Simulation summary

compound, symmetry, case, functional, remark, result
diamond cubic Si, Fd-3m, "W on Si's site, charge 0, spin 1, about Td symmetry, nucleus: Si with 4 Si at 2.36 Å, 4.53 Å from the atom with the most spin, mean of 12 alike", DFT-HSE06, the isotropic part lacks core polarization, ²⁹Si Fermi contact term 0.94 MHz; ²⁹Si anisotropic hyperfine parameter b (with A∥ = a + 2b) -0.16 MHz
P substituting for Co at the Σ5 (310)[001] symmetric tilt grain boundary in fluorite CoSi2, -, one solute atom per 0.89 nm², DFT-PBEsol, not checked against measurements; the fracture surfaces are metastable, "Δ(2γ_int) per solute atom in the Rice-Wang model, solute at its most stable site on either fracture surface (negative = embrittling) -2.25 eV"